DFT results

crystal & case & theory & remark & segregation energy from a substitutional site in bulk NiAl (negative if bound) [eV] \\
\hline
Σ5 (210)[001] symmetric tilt coincidence-site-lattice boundary in CsCl-type NiAl with W occupying the Ni site & solute on the Ni site 2.7 Å away from the interface plane, boundary area of 0.73 nm² per solute atom & DFT-r2SCAN & not checked against measurements & 0.01 \\